Calculated properties

CCSD(T) with measured sublimation enthalpies and rev-vdW-DF2's formation energy of the solid run on overall reaction TiBr₄ (g) + 2SiCl₄ (g) + 6H₂ (g) → TiSi₂ (s) + 4HBr (g) + 8HCl (g) finished: enthalpy change of the reaction at 298 K = 8.39 eV